Compound  Space group  Case  Functional  Result
TiV2Cl6  C2/c  -  r2SCAN+rVV10  E_f -1.8 eV atom⁻¹
α-divanadium pentoxide  -  -  r2SCAN+rVV10  net magnetic moment μ 0.0 Bohr magnetons per atom
UV4P2  P42/mnm  -  DFT (r2SCAN)  E_f -0.8 eV atom⁻¹
Cs3NiO2(O2)2  P-1  -  r2SCAN+U  largest site-resolved magnetic moment 0.79 Bohr magnetons; μ_0M_s 0.10 T
Sr2Mn3As2O2  I4/mmm  -  DFT (r2SCAN)  mass per unit volume 5.45 g/cm3; energy relative to the most stable decomposition products -48 meV per atom; cohesive energy Ec 4.41 eV atom⁻¹; Fermi-level density of states 0.27 per eV per atom
barium triselenide  P-421m  -  r2SCAN+rVV10  E_f -1.3 eV atom⁻¹
AgHS  P213  -  hybrid DFT (HSE06)  calculated Eg 2.8 eV
Cs2PtP2  Cmcm  -  DFT (PBE)  volume per atom 33 Å³ per atom
KRuWO6  Pmmm  -  DFT (r2SCAN)  volume per atom 13 Å³ per atom
Ba2NdBiO6  P21/c  -  DFT (r2SCAN)  E_f -2.6 eV atom⁻¹
KSrAs  P4/nmm  start: HSE06  GW (G0W0 from HSE06)  calculated Eg 2.1 eV
Mg4SiN4  P-43m  -  DFT (r2SCAN)  net magnetic moment μ 0.0 Bohr magnetons per atom